With r²SCAN, we obtain for N_O + H near the interface of amorphous Al2O3 on amorphous InGaZnO4 (d_int = 2.7 Å (in a-Al2O3, from interface #1)) (remark: one site in one model; includes a wider rearrangement of the stack; an unsure charge correction; its depth differs with its charge; the passivant doesn't stay bonded at the defect; not checked against measurements) a passivation reaction energy referenced to H2 molecules, with the Fermi level at mid-gap of amorphous InGaZnO4 (negative = exothermic) of -1.59 eV. With optB88-vdW//rev-vdW-DF2, we obtain for the surface reaction C5H5* → cyclo[CCHCHCHCH]* + H* on NiAl(100) (Al termination) (remark: not checked against measurements) a surface reaction energy ΔE, each adsorbate in its own cell of 0.21 eV. With r2SCAN molecular dynamics, we obtain for the recoil ejection of WH from the surface of initially clean W(110) with 4.7 H atoms added per nm² (collective kick of the WH unit (shared ligands in) along the surface normal, outward, 10 W–W, 1 W–H and 2 H–W bonds to the surface, W at −1.11 Å relative to the highest atom, 0.85 nm² cell, 0 K, one 11.4 eV trajectory) a ΔPE at 164.76 fs of 9.95 eV, a ΔPE at 217.18 fs of 10.10 eV and a ΔPE at 277.25 fs of 10.21 eV. Calculations on the reaction CCCHCHO* + O* → CCCHCO* + OH* on Ir(100) with r2SCAN+rVV10//rev-vdW-DF2 (remark: not checked against measurements) yield a surface reaction energy ΔE, each adsorbate in its own cell of -0.31 eV. With LAK on r2SCAN geometries, we obtain for a Ga atom (bonded to 4 O; 2.93 Å from the defect) at interstitial H (charge +1; as a hydroxyl; nearest metals Ga at 2.5 Å, In at 2.6 Å, Ga at 2.6 Å, In at 2.6 Å and Ga at 2.7 Å) in amorphous oxide of In and Ga in the atomic ratio 1:5 (remark: such values missed their lab check; a learned potential made the glass) a ⁷¹Ga NMR quadrupolar coupling parameter C_Q of 22.1 MHz. Calculations on an O atom (of a hydroxyl; neighbours In at 2.05 Å (which has 4 O), In at 2.18 Å (6 O); H at 0.978 Å; 0.98 Å from the defect) at interstitial H (charge -1; as a hydroxyl; nearest metals In at 2.7 Å, In at 2.7 Å, In at 2.9 Å, In at 3.3 Å and In at 3.3 Å) in amorphous oxide of In and Zn in the atomic ratio 5:1 with HSE06 ΔSCF on r2SCAN geometries (remark: a learned potential made the glass; metals trap two of the electrons, and in HSE06 such forms are almost never as stable as charge +1; includes a lasting rearrangement of the glass; without the cell's charged background, about 0.2 eV higher per unit of positive charge) yield an O 1s core-level shift (CLS) from the mean O binding energy in the pristine film of 1.59 eV. Calculations on As substituting for Pt at the (111) coherent twin boundary in cubic Pt (Fm-3m, no. 225) with r²SCAN yield a Bader charge on As at the site closest to the fault plane of 0.51 e, a nearest-neighbor distance of As on the site nearest the fault plane of 2.616 Å, a Bader charge of As far from the fault of 0.51 e, an As nearest-neighbour distance far from the fault plane of 2.655 Å and a V_rel (far from the fault) of 1.1 Å3. With rev-vdW-DF2, we obtain for the reaction Rh(C2H4)2(Cp)* → Rh(cyclo[CCHCHCHCH])(C2H4)2* + H* on Rh(211) precovered with 7.9 NH per nm² (1.78 nm² surface supercell) (remark: this method missed its lab check on clean surfaces' barriers) a forward activation barrier from the adsorbed reactant of 0.92 eV and an apparent activation barrier, referenced to the gas-phase reactant of 0.06 eV. With RPBE on rescaled rev-vdW-DF2 geometries, we obtain for subsurface Si_i at the Al-terminated γ-TiAl(110) surface (indices of the four-atom cell, 1.5 Si atoms/nm², most stable site 2.15 to 5 Å deep) (remark: the same calculation in rev-vdW-DF2 missed its lab check on pure metals; a whole plane shifted sideways, so it may depend on the slab's size; metastable, as a structure with a displaced host atom lies over 1 eV lower; reference state: metastable, as a structure with a displaced host atom lies lower) an E_rel with respect to Si_ads of 2.73 eV. With r²SCAN, we obtain for an interstitial oxygen atom paired with a substitutional sulfur atom on the ruthenium site in hexagonal Ru (P6_3/mmc, no. 194) (96-site supercell, pair distance 2.11 Å, no shared host neighbors, O coordinated to 3 Ru) a relaxation volume change ΔV_rel on pairing of -2.2 Å3, a largest shift in position of any host atom of 0.21 Å, a q_Bader(O) of -0.91 e, a minimum O-Ru distance of 1.92 Å, a q_Bader(S) of -0.35 e and a minimum S-Ru distance of 2.22 Å. Calculations on an O vacancy close to the o-Hf0.5Zr0.5O2(100)/a-Al2O3 heterointerface (3-coordinated site (all Al) in amorphous Al2O3, 2.9 Å away from interface 2) with HISS (remark: one site in one model; a lower structure may be missing; the same calculation in HSE06 missed its lab check) yield a (+2/0) charge transition level above the VBM of orthorhombic Hf0.5Zr0.5O2 of 5.47 eV. Calculations on the (Be(B) + Mg(B)) complex in cubic BN (F-43m, no. 216) (net charge -1, electron spin 1/2, roughly Cs local symmetry) with r2SCAN on HSE06 geometries yield a spin population summed over all B atoms of -0.02 electrons, a spin population summed over all Be atoms of 0.00 electrons, a spin population summed over all Mg atoms of 0.03 electrons and a spin population summed over all N atoms of 0.99 electrons.